Computed values

r²SCAN0 gives Hf7Sn8TcF48 (Fm-3m) an energy of formation of -3.34 eV per atom.

r²SCAN predicts that β-LiAsSe2 has an electronic permittivity by r2SCAN of 11.15.